{"compound": "monoclinic Na₂AgPS₄", "space_group": "P2₁", "method": "Meep, on r²SCAN with the gap of HSE06", "wire-grid extinction ratio at 193 nm [dB]": 43.8, "wire-grid transmittance at 193 nm [%]": 28}